Simulation summary

OH-terminated bixbyite In₂O₃(111) with a bridging OH density of 3.4 nm⁻², Ga atom (in C2H6Ga; bonded to 2 C, and to 2 O of the surface) of the adsorbed product of the step O-H* + GaMe3 → O-GaMe2* + CH4, surface coverage 0.56 nm⁻²; r²SCAN+rVV10 (remark: the product may have lower forms); min. Ga-C bond distance: 1.95 Å; longest Ga-C bond distance: 1.97 Å; minimum Ga–O bond distance to the substrate: 1.92 Å; longest adsorbate–surface Ga–O bond: 1.98 Å; height above the topmost non-hydrogen atom of the adsorbate-free surface: 1.4 Å